Simulation summary

1. (0001)-oriented hexagonal La2O3 with a hydroxyl-terminated surface carrying 10.0 OH sites per nm², reaction O-H* + Hf(NMe2)4 → O-Hf(NMe2)3* + HNMe2 (Hf(NMe2)4 = tetrakis(dimethylamido)hafnium) at a full inhibitor layer of butanethiol (bound by BuSH + OH* → C4H9S* + H2O; 5.8 per nm²), supercell area of 1.20 nm²: optB88-vdW//r²SCAN+rVV10 (remark: not checked against measurements; from a constrained structure, not a true saddle; the slab has a lower form; the surface has many forms, and lower ones may exist) ΔE‡ relative to the separated reactants 10.93 eV, activation barrier from the adsorbed state 11.79 eV, transition-state energy difference between the inhibited and uninhibited surfaces (inhibited − uninhibited, each at its best site) 12.53 eV
2. amorphous Si3N4 with 4.3 NH2 and 4.3 NH per nm², reaction N-H* + CCTBA → N-Co2(CO)6(C6H10·H)* (with further changes of bonds; CCTBA = dicobalt hexacarbonyl tert-butylacetylene), 1.16 nm² cell: r²SCAN+rVV10 (remark: not checked against measurements; its edge-sharing tetrahedra may be unusually reactive; one patch of a glass that a learned potential made; other bonds change too; the slab has a lower form) reaction energy before product desorption, relative to the separated reactants -0.17 eV
3. amorphous HfO2 substrate (OH coverage 6.7 nm⁻²) on which Mo(CO)6 has reacted to give surface-bound Mo(CO)5 and free CO, H2 adsorbed, 10 Pa gas pressure, 1.19 nm² cell: transition-state theory on ωB97M-V//r²SCAN+rVV10 (remark: not checked against measurements; one patch of a glass that a learned potential made) common logarithm of the fraction of sites occupied by the intact molecule at equilibrium at 250 °C, disregarding reactions -7.8
4. bare Cu(111), tricarbonyl(trimethylenemethane)ruthenium adsorbed on a full inhibitor layer of (dimethylamino)dimethyl(octyl)silane (bound by SiMe2(nOct)(NMe2) → SiC12H28N* + ½ H2; 1.3 per nm²), 1.48 nm² cell: transition-state theory on optB88-vdW//r²SCAN+rVV10 (remark: not checked against measurements; with estimated vibrations) Arrhenius E_a for molecular desorption at 250 °C 0.64 eV, log10 k_des (k_des in s⁻¹) for desorption of the intact molecule at 150 °C 10.0, log10 k_des (k_des in s⁻¹) for desorption of the intact molecule at 250 °C 11.4, log10 k_des (k_des in s⁻¹) for desorption of the intact molecule at 350 °C 12.4
5. clean (110) surface of molybdenum, reaction MoF6 → MoF4* + F* + F* at a full inhibitor layer of ethanol (bound by EtOH → C2H5O* + ½ H2; 5.9 per nm²), less one molecule per cell,, 10 Pa gas pressure, 1.54 nm² cell: transition-state theory on optB88-vdW//r²SCAN+rVV10 (remark: not checked against measurements; the inhibitors move aside, over an unknown barrier; the product can fall back, so it assumes a further step that takes 1 s; the reference layer relaxed to a lower form; with estimated vibrations) log10 of the net rate per site in s⁻¹ at 250 °C, ignoring competing reactions 0.6, log10 of the net rate per site in s⁻¹ at 400 °C, ignoring competing reactions 0.5, log10 of the net rate per site in s⁻¹ at 550 °C, ignoring competing reactions 0.4
6. bare CoSi2(111), ending in a Si-Co-Si trilayer versus amorphous SiO2 with 4.1 OH per nm², initial uptake of Mo(CO)6 with no inhibitor, precursor at 10 Pa: transition-state theory on rev-vdW-DF2//r²SCAN+rVV10 (no better than guessing on published processes) (remark: this method missed its lab check on sticking probabilities; first steps on ideal surfaces, not a film's selectivity; one patch of a glass that a learned potential made; the limits are for a further step that takes 1 s or no time; the slab has a lower form; this approach missed its lab check on selectivity; uptake on CoSi2(111) is rough) lower limit of log10 of the uptake rate on CoSi2(111) over that on SiO2 at 150 °C 5.7, lower limit of log10 of the uptake rate on CoSi2(111) over that on SiO2 at 250 °C 1.7, lower limit of log10 of the uptake rate on CoSi2(111) over that on SiO2 at 350 °C -1.1, upper-bound log10 uptake-rate ratio CoSi2(111)/SiO2 at 150 °C 6.9, upper-bound log10 uptake-rate ratio CoSi2(111)/SiO2 at 250 °C 4.9, upper-bound log10 uptake-rate ratio CoSi2(111)/SiO2 at 350 °C 3.6
7. TiN(111) surface with 1 ML of NH at the lattice positions of the next N layer, reaction Mo(CO)6 → Mo(CO)5* + CO, 10 Pa gas pressure, 0.93 nm² cell: transition-state theory on rev-vdW-DF2//r²SCAN+rVV10 (remark: this method missed its lab check on sticking probabilities; a lower path may exist) log10 of the net rate per site in s⁻¹ at 150 °C, ignoring competing reactions -10.6, log10 of the net rate per site in s⁻¹ at 250 °C, ignoring competing reactions -8.4, log10 of the net rate per site in s⁻¹ at 350 °C, ignoring competing reactions -6.8, log10 of the net rate per site in s⁻¹ at 450 °C, ignoring competing reactions -5.7
8. bare Pt(111), reaction Hf(NMe2)4 → Hf(NMe2)3* + NMe2* (Hf(NMe2)4 = tetrakis(dimethylamido)hafnium) at a full inhibitor layer of butanal (bound by butanal → C4H7O* + ½ H2; 5.4 per nm²), 1.67 nm² cell: optB88-vdW//r²SCAN+rVV10 (remark: not checked against measurements; from a constrained structure, not a true saddle; the reference layer relaxed to a lower form) ΔE‡ relative to the separated reactants 3.29 eV, activation barrier from the adsorbed state 4.10 eV, transition-state energy difference between the inhibited and uninhibited surfaces (inhibited − uninhibited, each at its best site) 5.95 eV
9. OH-terminated a-MoO3 (4.1 OH/nm²) as a model for molybdenum native oxide, reaction O-[C4H12NSi]* + Ru(EtCp)2 → O-Ru(EtCp)* + [C4H12NSi]EtCp (Ru(EtCp)2 = bis(ethylcyclopentadienyl)ruthenium) at a full inhibitor layer of bis(dimethylamino)dimethylsilane (bound by SiMe2(NMe2)2 + H* → SiC4H12N* + C2H7N; 2.0 per nm²), less one molecule per cell,, supercell area of 1.46 nm²: HSE06-D3(BJ)//r²SCAN+rVV10 (remark: not checked against measurements; from a constrained structure, not a true saddle; its electronic state is in doubt; one patch of a glass that a learned potential made; the adsorbed precursor is ionized, so this holds only at about one per cell) activation barrier from the adsorbed state 3.74 eV
10. amorphous WO3 with 4.1 OH per nm² (a model of tungsten's native oxide), reaction O-H* + MoO2Cl2 → O-MoO2Cl* + HCl at a full inhibitor layer of butylphosphonic acid (bound by BuPO3H2 + OH* → PC4H10O3* + H2O; 1.4 per nm²), less one molecule per cell,, 1.46 nm² cell, gas at 10 Pa: transition-state theory on rev-vdW-DF2//r²SCAN+rVV10 (remark: not checked against measurements; a lower path may exist; from a constrained structure, not a true saddle; one patch of a glass that a learned potential made; the constraint may raise the top; with estimated vibrations) log10 of the first-order rate constant for reaction of the adsorbed species, in s⁻¹, at 400 °C 7.4
11. clean (0001) surface of ruthenium, reaction Hf(NMe2)4 → C8H23HfN4* + H* (by C-H scission; Hf(NMe2)4 = tetrakis(dimethylamido)hafnium) at a full inhibitor layer of 1-hexene (bound by BuCHCH2 → C6H11* + ½ H2; 4.4 per nm²), less one molecule per cell,, supercell area of 1.57 nm²: optB88-vdW//r²SCAN+rVV10 (remark: not checked against measurements) ΔE‡ relative to the separated reactants 0.10 eV, activation barrier from the adsorbed state 1.45 eV, transition-state energy difference between the inhibited and uninhibited surfaces (inhibited − uninhibited, each at its best site) 2.82 eV, reaction energy before product desorption, relative to the separated reactants -0.49 eV
12. alpha-cristobalite SiO2(101) with 4.9 surface hydroxyls per nm² present as single silanols, reaction O-H* + Ru(EtCp)2 → O-Ru(EtCp)* + EtCpH (Ru(EtCp)2 = bis(ethylcyclopentadienyl)ruthenium) at a full inhibitor layer of (dimethylamino)trimethylsilane (bound by SiMe3(NMe2) + H* → SiC3H9* + C2H7N; 2.5 per nm²), less one molecule per cell,, 10 Pa gas pressure, 1.63 nm² cell: transition-state theory on HSE06-D3(BJ)//r²SCAN+rVV10 (remark: not checked against measurements; the separated products may be too high; with estimated vibrations) log10 k_des (k_des in s⁻¹) for the gaseous product at 250 °C 11.0